{"formula": "clean Cu(111)", "case": "surface Cu atom (bonded to 9 Cu, and to Hf of the adsorbate; 0.3 Å below the adsorbate-free surface's top heavy atom) beside intact adsorbed HfI4, 1.14 nm⁻² coverage", "xc": "r2SCAN on r2SCAN+rVV10 geometries", "Bader charge of Cu (ground state) [e]": -0.41, "Bader charge of Cu (with the core hole, counting its charge) [e]": 0.04}